Relaxed structures from a DFT study of interstitial H near the interface of Al2O3 on In-terminated InP(001)

They can include metastable forms and reference structures, such as a clean host or a free molecule. Learned potentials proposed many of the starting structures, and made any amorphous part.

A periodic cell (Al58H3In56O98P48, charge +1), relaxed in r2SCAN:
263
Lattice="11.8136 0 0 0 11.8136 0 0.3338 0.4991 31.6408" pbc="T T T"
In 0.421 0.167 0.011
In 6.442 5.585 0.057
In 2.714 3.267 0.235
In 11.575 6.197 0.218
In 8.997 3.038 0.26
In 6.013 11.819 0.407
In 8.968 9.215 0.903
In 2.884 9.144 0.984
P 4.493 4.688 1.564
P 7.396 1.7 1.703
P 7.323 7.454 1.729
P 1.49 1.682 1.812
P 10.288 4.632 1.76
P 1.376 7.411 1.842
P 10.613 10.797 1.843
P 4.51 10.649 2.055
In 5.881 3.213 3.162
In 11.816 3.169 3.229
In 3.071 6.069 3.232
In 8.94 0.279 3.255
In 8.821 6.085 3.276
In 5.965 8.968 3.324
In 11.829 9.096 3.304
In 2.929 0.324 3.401
P 1.544 4.614 4.689
P 7.359 4.61 4.736
P 10.344 7.572 4.715
P 7.473 10.535 4.687
P 4.508 1.754 4.759
P 10.354 1.751 4.772
P 4.429 7.577 4.776
P 1.514 10.54 4.79
In 5.979 0.202 6.181
In 11.826 0.229 6.221
In 2.993 3.184 6.237
In 8.866 3.191 6.245
In 5.934 6.107 6.235
In 11.877 6.114 6.17
In 8.911 9.073 6.214
In 2.99 9.084 6.264
P 1.516 1.694 7.687
P 7.419 1.679 7.701
P 4.461 4.649 7.714
P 10.386 4.664 7.673
P 1.504 7.59 7.692
P 7.42 7.606 7.681
P 4.492 10.568 7.687
P 10.37 10.551 7.693
In 3 0.224 9.166
In 8.906 0.214 9.179
In 5.949 3.171 9.174
In 11.85 3.175 9.161
In 2.988 6.128 9.175
In 8.918 6.145 9.155
In 5.951 9.082 9.172
In 11.845 9.076 9.167
P 4.468 1.706 10.645
P 10.393 1.689 10.646
P 1.496 4.671 10.639
P 7.441 4.667 10.624
P 4.486 7.584 10.642
P 7.431 10.549 10.648
P 1.501 10.566 10.631
P 10.389 7.598 10.656
In 5.981 0.252 12.108
In 2.981 3.199 12.091
In 8.931 3.204 12.093
In 5.986 6.133 12.139
In 2.963 9.051 12.064
In 8.903 9.066 12.122
In 11.853 0.212 12.156
In 11.855 6.128 12.16
P 4.463 10.529 13.472
P 1.497 1.766 13.586
P 7.462 1.756 13.567
P 4.479 4.644 13.577
P 10.393 4.631 13.637
P 1.514 7.629 13.626
P 7.491 7.573 13.645
P 10.343 10.54 13.62
In 3.031 12.047 14.901
In 3.005 6.111 15.042
In 5.989 9.161 14.966
In 8.917 0.29 15.07
In 5.941 3.168 15.065
In 11.766 9.022 15.12
In 11.841 3.177 15.173
In 8.946 6.062 15.172
P 4.636 1.459 16.44
P 4.609 7.578 16.439
P 1.411 10.73 16.369
P 7.284 10.755 16.47
P 7.422 4.563 16.64
P 1.565 4.69 16.582
P 10.408 1.636 16.663
P 10.486 7.439 16.741
In 2.967 9.108 17.447
In 3.043 2.924 17.638
In 8.819 9.113 17.552
In 6.324 6.433 17.954
In 0.334 0.417 18.183
In 8.843 2.984 18.162
In 6.039 0.342 18.443
In 0.456 6.155 18.433
O 1.485 7.937 18.365
O 7.293 8.103 18.614
O 1.508 2.019 18.779
O 7.775 1.39 19.138
O 4.428 3.303 19.144
H 9.608 4.06 19.283
O 2.648 10.144 19.305
O 8.605 10.232 19.378
O 4.3 0.669 19.749
O 3.375 5.988 19.657
Al 1.286 8.989 19.743
O 5.605 10.23 19.815
O 0.695 4.6 19.9
Al 7.115 9.293 19.924
Al 4.586 4.811 19.978
O 6.065 5.81 19.964
O 11.388 9.333 19.995
O 11.527 11.776 20.113
Al 1.101 2.917 20.226
Al 10.082 10.654 20.33
Al 3.951 10.833 20.312
O 11.707 6.95 20.646
Al 4.35 2.221 20.724
Al 7.943 1.405 20.944
O 11.386 2.466 20.99
O 6.226 2.157 21.115
Al 3.068 6.807 21.123
O 2.241 8.323 21.099
O 2.573 2.931 21.223
O 9.507 0.45 21.342
Al 0.433 5.496 21.386
O 7.136 8.232 21.399
Al 6.179 6.708 21.525
Al 10.937 8.338 21.508
O 4.741 4.01 21.571
O 9.546 9.565 21.644
O 8.504 3.056 21.683
Al 11.345 0.8 21.795
O 3.157 10.646 21.987
Al 10.233 3.255 22.113
Al 6.664 3.668 22.096
O 2.099 5.651 22.132
O 4.519 6.923 22.135
O 7.275 11.938 22.131
O 4.241 1.176 22.332
O 10.911 4.88 22.39
O 1.206 0.896 22.543
O 6.909 5.434 22.54
Al 3.047 4.067 22.582
Al 2.133 9.257 22.618
O 9.824 7.384 22.651
Al 8.434 8.57 22.691
O 0.314 9.061 22.685
Al 5.921 1.074 22.774
Al 8.915 11.505 23.007
Al 2.824 12.139 22.984
O 10.804 11.476 23.245
O 10.937 2.292 23.433
O 6.465 2.682 23.555
Al 10.245 6.006 23.632
O 1.576 3.722 23.761
O 4.125 4.765 23.845
O 2.859 8.113 23.794
Al 3.779 6.569 23.925
O 8.493 9.977 23.886
Al 0.995 2.033 23.95
Al 11.745 10.228 23.983
O 7.564 7.693 24.055
O 8.761 1.11 24.157
Al 7.284 5.974 24.215
O 1.759 10.348 24.239
O 8.937 5.162 24.44
O 2.741 1.265 24.52
O 6.084 0.437 24.555
O 11.703 6.36 24.594
Al 7.259 1.744 24.785
Al 1.151 5.086 24.87
O 5.231 6.803 24.913
Al 10.247 1.608 25.069
Al 8.158 8.941 25.303
Al 2.382 8.998 25.252
O 12.023 1.411 25.412
Al 5.003 4.699 25.384
O 6.77 4.786 25.427
O 2.597 5.925 25.393
O 10.968 9.545 25.416
O 6.326 9.575 25.652
O 9.425 7.552 25.79
Al 8.475 4.09 25.895
Al 11.371 7.759 25.875
Al 3.616 1.499 26.037
O 10.152 3.281 25.956
Al 5.975 11.269 26.011
O 4.535 3.08 26.115
Al 5.371 8.151 26.056
O 7.735 2.469 26.275
O 1.242 8.324 26.386
O 3.72 8.797 26.369
O 9.682 0.42 26.477
O 0.988 4.301 26.468
O 4.487 11.897 26.712
O 8.601 9.68 26.931
Al 10.276 10.501 26.888
Al 0.693 0.989 27.017
Al 2.612 5.123 27.121
O 4.509 5.415 27.07
Al 11.357 3.571 27.235
O 11.147 6.533 27.211
Al 9.394 6.557 27.239
O 12.039 11.171 27.248
O 2.322 1.528 27.29
O 6.573 7.504 27.291
O 6.836 12.041 27.401
O 8.689 4.974 27.456
Al 8.363 1.19 27.553
Al 2.607 8.145 27.77
Al 4.793 3.724 27.872
O 11.444 1.98 28.05
O 1.989 6.464 28.12
Al 7.752 8.695 28.177
Al 5.577 6.346 28.321
O 3.045 3.864 28.368
O 10.845 9.385 28.438
Al 5.283 0.491 28.486
O 4.825 2.166 28.594
O 6.215 4.618 28.623
Al 0.348 6.093 28.551
O 4.231 7.684 28.552
O 8.931 7.39 28.682
O 8.718 2.572 28.756
O 11.636 4.424 28.815
Al 0.379 10.418 28.812
Al 3 2.017 28.919
Al 7.937 4.157 28.921
O 1.987 9.57 28.855
O 6.462 9.682 28.993
O 9.033 11.963 29.014
O 3.619 12.013 29.284
Al 10.398 1.279 29.383
Al 10.227 8.25 29.682
Al 5.248 8.584 29.677
O 11.614 7.069 29.831
Al 7.71 11.042 29.831
O 8.672 9.407 29.853
O 11.633 11.761 29.881
O 6.135 7.066 29.989
Al 3.011 10.562 29.952
O 6.31 12.16 29.973
O 1.683 2.183 30.128
Al 0.481 3.483 30.185
H 8.112 8.902 30.464
O 8.128 4.737 30.627
O 10.833 2.479 30.742
O 4.198 9.477 30.708
H 4.221 3.008 30.828
O 1.223 4.73 31.203
O 2.05 10.87 31.38
O 10.398 8.331 31.464
O 7.889 10.98 31.619

A periodic cell (Al58H3In56O98P48, net moment 1 μB), relaxed in r2SCAN:
263
Lattice="11.8136 0 0 0 11.8136 0 0.3338 0.4991 31.6408" pbc="T T T"
In 6.586 5.493 0.038
In 11.55 6.197 0.245
In 9.011 3.062 0.254
In 2.715 3.345 0.322
In 6.035 0.018 0.399
In 2.884 9.146 1.001
In 8.953 9.215 0.951
P 4.41 4.825 1.609
P 7.373 1.748 1.699
P 1.45 1.705 1.813
P 10.261 4.653 1.797
P 7.248 7.549 1.77
P 10.589 10.836 1.848
P 1.331 7.453 1.869
P 4.494 10.692 2.049
In 5.814 3.295 3.111
In 11.795 3.197 3.249
In 8.9 0.316 3.252
In 2.983 6.088 3.288
In 8.755 6.145 3.253
In 11.796 9.142 3.316
In 2.907 0.362 3.391
In 5.96 9.052 3.369
P 7.318 4.646 4.728
P 10.302 7.612 4.724
P 7.443 10.619 4.748
P 4.48 1.807 4.752
P 10.319 1.78 4.784
P 1.471 4.648 4.76
P 4.388 7.631 4.787
P 1.493 10.582 4.802
In 5.939 0.278 6.202
In 11.798 0.264 6.223
In 2.966 3.217 6.243
In 8.825 3.234 6.233
In 5.896 6.151 6.218
In 11.812 6.161 6.199
In 8.88 9.115 6.222
In 2.963 9.123 6.276
P 1.488 1.725 7.703
P 7.391 1.735 7.728
P 4.437 4.688 7.723
P 10.334 4.696 7.698
P 1.47 7.631 7.71
P 7.387 7.64 7.689
P 4.462 10.616 7.705
P 10.347 10.587 7.709
In 2.969 0.259 9.178
In 8.879 0.252 9.179
In 5.921 3.221 9.188
In 11.82 3.21 9.16
In 2.96 6.163 9.172
In 8.876 6.182 9.166
In 5.923 9.12 9.169
In 11.819 9.113 9.179
P 1.472 4.701 10.646
P 4.463 7.615 10.648
P 4.446 1.74 10.657
P 10.371 1.719 10.658
P 7.413 4.704 10.653
P 10.362 7.628 10.668
P 1.477 10.598 10.652
P 7.41 10.579 10.655
In 5.961 0.282 12.108
In 2.957 3.23 12.095
In 8.911 3.234 12.098
In 5.958 6.171 12.15
In 2.943 9.078 12.067
In 8.881 9.099 12.126
In 11.829 0.243 12.163
In 11.832 6.157 12.16
P 4.448 10.553 13.478
P 1.48 1.792 13.595
P 7.448 1.779 13.574
P 4.459 4.67 13.586
P 10.379 4.655 13.646
P 1.497 7.652 13.633
P 10.324 10.566 13.632
P 7.476 7.601 13.656
In 3.016 0.257 14.902
In 2.986 6.134 15.047
In 5.973 9.187 14.969
In 8.903 0.318 15.077
In 5.927 3.191 15.063
In 11.751 9.043 15.121
In 11.829 3.202 15.178
In 8.932 6.084 15.176
P 4.633 1.474 16.437
P 4.6 7.596 16.44
P 1.401 10.747 16.373
P 7.278 10.771 16.478
P 7.411 4.578 16.643
P 1.557 4.707 16.592
P 10.402 1.657 16.671
P 10.481 7.454 16.745
In 2.958 9.124 17.443
In 3.043 2.939 17.633
In 8.815 9.125 17.551
In 6.313 6.447 17.954
In 0.325 0.429 18.186
In 8.838 3.004 18.166
In 6.043 0.352 18.439
In 0.45 6.165 18.444
O 1.49 7.942 18.368
O 7.293 8.111 18.613
O 1.518 2.02 18.774
O 7.79 1.389 19.131
O 4.436 3.299 19.14
H 9.598 4.088 19.285
O 2.657 10.143 19.311
O 8.617 10.228 19.384
O 4.306 0.662 19.739
O 3.39 5.984 19.659
Al 1.299 8.989 19.751
O 5.614 10.224 19.825
O 0.712 4.596 19.899
Al 7.125 9.293 19.932
Al 4.6 4.804 19.978
O 6.075 5.807 19.961
O 11.4 9.325 20.005
O 11.542 11.769 20.116
Al 1.114 2.912 20.224
Al 10.097 10.648 20.336
Al 3.964 10.828 20.315
O 11.716 6.938 20.644
Al 4.36 2.213 20.718
Al 7.959 1.389 20.937
O 11.395 2.458 20.974
O 6.239 2.14 21.101
Al 3.084 6.799 21.128
O 2.253 8.313 21.102
O 2.586 2.922 21.22
O 9.522 0.436 21.34
Al 0.45 5.486 21.386
O 7.15 8.22 21.398
Al 6.191 6.697 21.526
Al 10.95 8.329 21.513
O 4.756 3.994 21.567
O 9.556 9.558 21.65
O 8.518 3.041 21.674
Al 11.355 0.799 21.809
O 3.174 10.628 21.99
Al 10.246 3.244 22.105
Al 6.675 3.647 22.09
O 2.115 5.64 22.131
O 4.534 6.911 22.139
O 7.286 11.91 22.109
O 4.255 1.156 22.316
O 10.93 4.865 22.386
O 1.226 0.879 22.535
O 6.922 5.414 22.526
Al 3.06 4.054 22.584
O 9.84 7.37 22.645
Al 2.146 9.242 22.626
Al 8.446 8.551 22.693
O 0.328 9.044 22.69
Al 5.935 1.046 22.759
Al 8.927 11.472 22.998
Al 2.841 12.123 22.981
O 10.816 11.451 23.245
O 10.958 2.25 23.402
O 6.477 2.65 23.54
Al 10.265 5.995 23.631
O 1.589 3.704 23.755
O 4.141 4.748 23.843
O 2.871 8.095 23.798
Al 1.022 2.011 23.948
Al 3.789 6.55 23.937
O 8.499 9.951 23.89
O 7.576 7.663 24.046
Al 11.758 10.209 23.994
O 8.772 1.086 24.131
Al 7.308 5.944 24.201
O 1.774 10.331 24.241
O 8.956 5.124 24.399
O 6.096 0.401 24.531
O 2.764 1.257 24.509
O 11.725 6.338 24.589
Al 7.269 1.709 24.77
Al 1.17 5.063 24.876
O 5.239 6.778 24.924
Al 10.268 1.561 25.046
Al 8.164 8.907 25.308
Al 2.398 8.982 25.26
O 12.044 1.359 25.39
Al 5.022 4.688 25.39
O 6.793 4.755 25.404
O 2.615 5.903 25.397
O 10.982 9.515 25.418
O 6.331 9.54 25.643
O 9.447 7.512 25.767
O 10.187 3.241 25.912
Al 8.509 4.05 25.851
Al 11.393 7.735 25.877
Al 3.63 1.485 26.037
Al 5.975 11.235 25.992
O 4.558 3.06 26.106
Al 5.379 8.12 26.078
O 7.761 2.436 26.249
O 1.26 8.301 26.385
O 3.733 8.781 26.374
O 9.697 12.181 26.436
O 1.007 4.27 26.461
O 4.491 11.87 26.689
O 8.61 9.636 26.932
Al 10.286 10.462 26.901
Al 0.706 0.957 27.01
Al 2.628 5.101 27.134
O 4.533 5.391 27.078
Al 11.368 3.545 27.225
Al 9.418 6.532 27.231
O 11.171 6.518 27.215
O 12.052 11.139 27.248
O 2.333 1.509 27.28
O 6.599 7.469 27.281
O 8.746 4.931 27.396
O 6.84 12.012 27.368
Al 8.387 1.121 27.513
Al 2.623 8.123 27.783
Al 4.821 3.694 27.871
O 11.454 1.951 28.021
O 1.996 6.442 28.127
Al 7.754 8.661 28.192
Al 5.624 6.309 28.335
O 3.069 3.839 28.361
O 10.847 9.364 28.448
Al 5.292 0.457 28.479
O 4.252 7.658 28.544
O 4.832 2.133 28.586
O 6.279 4.563 28.579
Al 0.354 6.075 28.573
O 8.801 2.492 28.68
O 8.948 7.362 28.669
Al 8.017 4.084 28.843
O 11.657 4.396 28.803
Al 0.38 10.403 28.825
Al 3.007 1.998 28.921
O 1.991 9.545 28.861
O 6.452 9.655 28.985
O 9.046 11.898 28.972
O 3.63 11.979 29.27
Al 10.377 1.281 29.357
Al 10.221 8.23 29.697
Al 5.258 8.54 29.697
O 11.611 7.056 29.847
Al 7.722 11.016 29.829
O 8.653 9.366 29.857
O 11.624 11.751 29.871
O 6.164 7.029 29.979
Al 3.02 10.537 29.958
O 6.328 12.143 29.956
O 1.68 2.159 30.109
Al 0.489 3.466 30.193
O 8.345 4.681 30.46
H 8.108 8.869 30.49
O 10.842 2.457 30.735
O 4.196 9.441 30.717
H 4.176 3.052 30.874
O 1.204 4.73 31.205
O 2.052 10.87 31.375
O 10.38 8.331 31.479
In 0.745 0.671 31.636
O 7.92 11.004 31.608

A periodic cell (Al58H3In56O98P48, net moment 1 μB), relaxed in r2SCAN:
263
Lattice="11.8136 0 0 0 11.8136 0 0.3338 0.4991 31.6408" pbc="T T T"
In 0.478 0.171 0.019
O 7.87 10.784 0.091
In 9.022 3.088 0.214
In 11.537 6.224 0.222
In 2.754 3.385 0.316
In 6.069 0.038 0.468
In 2.902 9.105 1.002
In 9.012 9.254 1.03
P 4.432 4.878 1.608
P 7.391 1.81 1.714
P 1.488 1.742 1.814
P 10.259 4.678 1.776
P 7.253 7.606 1.752
P 1.31 7.455 1.879
P 10.665 10.866 1.902
P 4.503 10.673 2.045
In 5.827 3.349 3.116
In 8.925 0.35 3.245
In 11.807 3.225 3.237
In 8.759 6.182 3.236
In 2.981 6.099 3.293
In 2.935 0.382 3.387
In 5.977 9.066 3.398
In 11.837 9.159 3.361
P 4.504 1.833 4.745
P 7.336 4.688 4.73
P 10.31 7.628 4.729
P 7.463 10.649 4.747
P 10.336 1.812 4.783
P 1.476 4.662 4.767
P 4.39 7.646 4.794
P 1.535 10.609 4.821
In 5.957 0.305 6.205
In 11.815 0.289 6.222
In 2.978 3.228 6.243
In 8.84 3.264 6.232
In 5.905 6.174 6.228
In 11.819 6.177 6.207
In 8.891 9.137 6.225
In 2.989 9.143 6.298
P 1.502 1.744 7.708
P 7.408 1.762 7.727
P 4.447 4.702 7.722
P 10.345 4.715 7.707
P 1.481 7.649 7.713
P 7.397 7.663 7.693
P 4.486 10.641 7.714
P 10.362 10.608 7.707
In 2.98 0.275 9.184
In 8.892 0.271 9.179
In 5.931 3.237 9.192
In 11.831 3.225 9.166
In 2.969 6.177 9.175
In 8.883 6.201 9.172
In 5.937 9.138 9.18
In 11.827 9.13 9.181
P 1.482 4.716 10.649
P 4.472 7.629 10.649
P 10.381 1.734 10.66
P 4.455 1.756 10.661
P 7.421 4.72 10.655
P 10.372 7.645 10.671
P 1.486 10.612 10.653
P 7.425 10.598 10.659
In 5.968 0.294 12.111
In 2.964 3.242 12.1
In 8.917 3.246 12.1
In 2.949 9.088 12.069
In 8.89 9.112 12.131
In 11.835 0.254 12.167
In 5.963 6.183 12.154
In 11.839 6.169 12.163
P 4.454 10.563 13.477
P 1.485 1.803 13.598
P 7.453 1.791 13.575
P 4.465 4.681 13.59
P 10.385 4.666 13.647
P 1.504 7.662 13.634
P 10.333 10.577 13.635
P 7.483 7.611 13.656
In 3.02 0.265 14.902
In 5.976 9.193 14.97
In 8.905 0.326 15.078
In 5.929 3.198 15.067
In 2.988 6.141 15.052
In 11.755 9.048 15.125
In 11.829 3.209 15.183
In 8.937 6.093 15.178
P 4.634 1.479 16.439
P 4.604 7.6 16.441
P 1.406 10.752 16.37
P 7.277 10.778 16.474
P 7.417 4.582 16.641
P 1.559 4.711 16.594
P 10.399 1.664 16.674
P 10.486 7.458 16.746
In 2.964 9.13 17.443
In 8.814 9.128 17.543
In 3.037 2.938 17.638
In 6.312 6.442 17.955
In 0.319 0.425 18.183
In 8.83 3.003 18.175
In 6.036 0.349 18.443
O 1.489 7.95 18.358
In 0.462 6.166 18.454
O 7.292 8.11 18.602
O 1.507 2.018 18.77
O 7.774 1.394 19.138
O 4.428 3.298 19.144
H 9.579 4.084 19.302
O 2.654 10.146 19.311
O 8.607 10.235 19.371
O 4.301 0.66 19.745
O 3.353 5.97 19.662
Al 1.297 8.993 19.744
O 5.609 10.225 19.815
O 0.686 4.584 19.899
Al 7.119 9.291 19.922
Al 4.577 4.804 19.983
O 6.051 5.809 19.958
O 11.398 9.325 19.992
O 11.53 11.77 20.112
Al 1.098 2.904 20.223
Al 10.086 10.648 20.328
Al 3.96 10.825 20.318
O 11.705 6.929 20.629
Al 4.35 2.211 20.724
Al 7.939 1.395 20.945
O 11.381 2.452 20.978
O 6.224 2.148 21.113
Al 3.055 6.784 21.136
O 2.238 8.305 21.096
O 2.569 2.908 21.217
O 9.506 0.437 21.339
Al 0.42 5.475 21.386
O 7.133 8.219 21.384
Al 6.171 6.697 21.526
Al 10.941 8.324 21.497
O 4.727 3.993 21.572
O 9.546 9.546 21.624
O 8.501 3.04 21.689
Al 11.345 0.793 21.808
O 3.166 10.614 21.991
Al 10.231 3.237 22.11
Al 6.659 3.652 22.107
O 2.083 5.623 22.134
O 4.509 6.883 22.134
O 7.269 11.919 22.118
O 4.241 1.149 22.325
O 10.9 4.862 22.392
O 1.22 0.871 22.537
O 6.884 5.417 22.538
Al 3.038 4.043 22.579
O 9.834 7.369 22.628
Al 2.134 9.227 22.625
Al 8.44 8.551 22.675
O 0.313 9.037 22.682
Al 5.917 1.042 22.781
Al 8.915 11.488 22.999
Al 2.832 12.102 22.983
O 10.807 11.449 23.237
O 10.951 2.25 23.406
O 6.445 2.651 23.558
Al 10.217 5.996 23.631
O 1.581 3.69 23.756
O 2.858 8.071 23.788
Al 1.018 1.999 23.949
O 4.121 4.707 23.864
O 8.5 9.962 23.868
Al 3.79 6.525 23.961
O 7.581 7.679 24.02
Al 11.74 10.198 23.988
O 8.761 1.103 24.129
Al 7.192 5.988 24.231
O 1.756 10.305 24.242
O 8.897 5.161 24.411
O 2.758 1.201 24.529
O 6.094 0.398 24.561
O 11.683 6.325 24.598
Al 7.258 1.715 24.784
Al 1.151 5.067 24.862
O 5.287 6.807 24.852
Al 10.258 1.581 25.044
Al 2.375 8.947 25.252
Al 8.151 8.921 25.283
O 12.036 1.365 25.392
Al 5.016 4.503 25.371
O 6.757 4.723 25.398
O 2.592 5.913 25.384
O 10.96 9.522 25.419
O 6.334 9.527 25.604
Al 8.492 4.084 25.846
O 9.415 7.546 25.762
O 10.177 3.265 25.916
Al 11.346 7.728 25.869
Al 5.372 8.119 26.047
Al 6.023 11.211 26.027
Al 3.648 1.364 26.053
O 4.597 2.914 26.113
O 7.769 2.459 26.246
O 1.006 4.253 26.443
O 1.222 8.279 26.377
O 3.708 8.724 26.366
O 9.695 12.207 26.427
O 4.518 11.774 26.727
O 8.563 9.675 26.914
Al 10.248 10.478 26.893
Al 0.715 0.932 26.994
O 4.516 5.28 27.004
Al 2.617 5.054 27.13
Al 11.372 3.548 27.212
O 11.09 6.541 27.231
Al 9.326 6.599 27.241
O 6.576 7.4 27.213
O 12.024 11.128 27.249
O 2.354 1.413 27.298
O 8.694 4.979 27.394
O 6.887 12.032 27.387
Al 8.411 1.178 27.505
Al 2.575 8.055 27.751
Al 4.824 3.598 27.873
O 11.493 1.959 28.006
O 1.926 6.386 28.102
Al 7.583 8.753 28.151
O 3.076 3.763 28.341
Al 5.592 6.252 28.267
O 4.156 7.48 28.514
O 10.767 9.419 28.488
Al 5.337 12.136 28.521
O 4.863 2.037 28.617
O 6.243 4.527 28.578
Al 12.1 6.074 28.564
O 8.784 2.536 28.68
O 8.848 7.469 28.662
O 6.077 9.6 28.653
Al 7.993 4.11 28.832
O 11.655 4.386 28.799
Al 0.363 10.39 28.823
Al 3.037 1.914 28.931
O 1.956 9.499 28.852
O 9.179 11.975 28.963
O 3.656 11.912 29.319
Al 10.501 1.308 29.367
Al 5.133 8.47 29.589
Al 10.136 8.248 29.674
O 11.522 7.051 29.839
O 8.342 9.488 29.819
O 6.15 7.038 29.907
O 11.697 11.766 29.881
Al 2.996 10.47 29.961
Al 7.982 11.257 29.997
O 6.401 12.037 30.018
O 1.718 2.153 30.125
Al 0.543 3.483 30.186
O 8.338 4.722 30.445
H 7.843 9.007 30.498
O 10.887 2.487 30.734
O 4.131 9.326 30.708
H 4.225 3.091 30.883
O 1.237 4.76 31.192
O 10.301 8.411 31.424
O 2.058 10.83 31.395
In 6.913 6.046 31.619
